Calculated properties

When ordered Hf$_{0.5}$Ti$_{0.5}$W$_{7}$ (space group Cmmm) is calculated with DFT-r2SCAN, the hyperbolic bandwidth is 0.00 eV and the mean interband ε″ (800–2500 nm) is 38.

When Mg$_{6}$Ga$_{5}$Bi (space group Cmmm) is calculated with DFT-r2SCAN, the hyperbolic bandwidth is 0.00 eV and the mean interband ε″ (800–2500 nm) is 37.

We ran DFT-r2SCAN on HfNb$_{2}$Mo$_{2}$ (space group Cmcm) and found that its hyperbolic bandwidth is 0.00 eV and its mean interband ε″ (800–2500 nm) is 42.

We ran DFT-r2SCAN on Pd$_{12}$SnSb$_{3}$ (space group P4/mmm) and found that its hyperbolic bandwidth is 0.00 eV and its mean interband ε″ (800–2500 nm) is 27.

When Ca$_{2}$YPt$_{3}$ (space group Cmmm) is calculated with DFT-r2SCAN, the hyperbolic bandwidth is 0.00 eV and the mean interband ε″ (800–2500 nm) is 23.

We ran DFT-r2SCAN on CaScZr$_{2}$N$_{4}$ (space group Imma) and found that its hyperbolic bandwidth is 0.00 eV and its mean interband ε″ (800–2500 nm) is 0.97.

When Pt$_{3}$CuAl (space group Cmcm) is calculated with DFT-r2SCAN, the hyperbolic bandwidth is 0.00 eV and the mean interband ε″ (800–2500 nm) is 35.

When ScMg$_{2}$ (space group I4/mmm) is calculated with DFT-r2SCAN, the hyperbolic bandwidth is 0.00 eV and the mean interband ε″ (800–2500 nm) is 31.

We ran DFT-r2SCAN on PtZnGa (space group Cm) and found that its hyperbolic bandwidth is 0.00 eV and its mean interband ε″ (800–2500 nm) is 31.

When Ta$_{2}$NbMo (space group P4/mmm) is calculated with DFT-r2SCAN, the hyperbolic bandwidth is 0.00 eV and the mean interband ε″ (800–2500 nm) is 21.

We ran DFT-r2SCAN on Ta$_{2}$FeRh (space group P4/mmm) and found that its hyperbolic bandwidth is 0.00 eV and its mean interband ε″ (800–2500 nm) is 47.

We ran DFT-r2SCAN on Ba$_{2}$Mg$_{6}$Al$_{3}$ (space group P$\bar{6}$2m) and found that its hyperbolic bandwidth is 0.00 eV and its mean interband ε″ (800–2500 nm) is 35.